Computed values

Zn2AuCu2 (C2/m, #12) by r²SCAN => plasma energy ħω_p 8.40 eV, rms band velocity at the Fermi level 12.5 ×10⁵ m/s, ρλ 8.97 ×10⁻¹⁶ Ω m², ħω_p,min 7.23 eV, largest principal value of ωp 9.48 eV, ρλ product along the best axis 7.41 ×10⁻¹⁶ Ω m²
Nb2Cs3I9 (P63/mmc, #194) by r2SCAN+rVV10 => hull distance 0.0 meV atom⁻¹, cohesive energy of the solid 3.22 eV per atom, density ρ 5.03 g/cm³, heat of formation with spin-orbit effects included -1.136 eV per atom
Au2Pd2Ca3Ge4 (Immm, #71) by r²SCAN => shortest Ge–Ge bond length 2.42 Å, nearest-neighbour bond length d(Pd–Ge) 2.48 Å, nearest-neighbour bond length d(Au–Ge) 2.50 Å, nearest-neighbour bond length d(Ca–Au) 3.22 Å, nearest-neighbour bond length d(Ca–Ge) 3.26 Å
ZnTlAsO4 (P21, #4) by r²SCAN => avg. Bader vol. (Tl) 30.3 Å³, avg. Bader vol. (Zn) 10.9 Å³, avg. Bader vol. (As) 7.8 Å³, avg. Bader vol. (O) 15.9 Å³
ZnPdNiZr (F-43m, #216) by r²SCAN => CIELAB lightness L* 73, a* coordinate in CIELAB color space -7, yellowness (b*) 1, CIELAB chroma C* 7
InCu3Sr2Ge4 (P-4m2, #115) by r²SCAN => modulus of elasticity in shear 38.0 GPa, modulus of elasticity 97.2 GPa, Poisson's ratio 0.28, density ρ 6.48 g/cm³, bulk modulus B 72.7 GPa, universal anisotropy index A^U 0.22
K2TiO2Se (C2/c) by r²SCAN => principal EFG component Vzz at the Se site -8.53 ×10²¹ V/m², Se-site field-gradient asymmetry parameter 0.55
dimethylammonium trichlorocuprate (C2H8Cl3CuN) (P-1, #2) by r2SCAN+rVV10 => electron effective mass m* 7.60 m_0
C11H13N3O3 (P-1, #2) by r2SCAN+rVV10 => electron DOS mass mde 18 m_0, CB effective density of states at room temperature 1.9e+21 per cm³, energy offset of the second conduction band from the first 0.27 eV, mh* 37 m_0, valence band DOS mass 20 m_0, 300 K effective density of valence-band states NV 2.2e+21 per cm³
InZn2Pd2 (P4/mbm, #127) by r²SCAN => N(EF) 0.32 per eV per atom
C10H8Cl2N2O2 (Cc, #9) by r2SCAN+rVV10 => ⟨q_Bader⟩(C) 0.40 e, ⟨q_Bader⟩(H) 0.21 e, ⟨q_Bader⟩(O) -1.24 e, ⟨q_Bader⟩(N) -1.32 e, ⟨q_Bader⟩(Cl) -0.26 e
C15H11NS (Cmc21, #36) by r2SCAN+rVV10 => hole effective mass along b 1.6 m_0, c-axis hole effective mass 1.8 m_0, hole effective mass along a 5.2 m_0